DFT results

Ir(acac)3–CH3CH2I–H2 thermal ALD process for Ir on Ir(111), doses: 10 Pa for 2 s then 100 Pa for 10 s then 100 Pa for 10 s, with 5 s purges, acac: acetylacetonate by a mean-field microkinetic model on r²SCAN+rVV10//rev-vdW-DF2 (worse than guessing on published processes) (remark: this model missed its lab check; the model has no sink for the precursor's carbon, so any that stays limits growth; self-limited growth) → net Ir growth per cycle at 200 °C 0.64 atoms/nm², net Ir growth per cycle at 300 °C 0.68 atoms/nm², net Ir growth per cycle at 400 °C 0.67 atoms/nm²
thermal ALD of IrSi on Si-terminated IrSi(011) (axes b < a < c) from Ir(acac)3, then SiH2I2, doses: 10 Pa for 2 s then 100 Pa for 10 s, with 5 s purges, acac: acetylacetonate by a mean-field microkinetic model on optB88-vdW//rev-vdW-DF2 (worse than guessing on published processes) (remark: this model missed its lab check; growth from the precursor alone may be false; the model has no sink for the precursor's carbon, so any that stays limits growth; some by-products' volatility is assumed; unlimited, CVD-like growth from an endless supply of gas, off the film's composition, with solid SiO2 favoured) → net Ir growth per cycle at 400 °C 6.6 atoms/nm², net Si growth per cycle at 400 °C 11 atoms/nm²